Computed values

1. In₃AlAs₄ in #115: HISS calculated largest gap near EF 1.341 eV, calculated ε(lowest unoccupied) − ε(highest occupied) 1.341 eV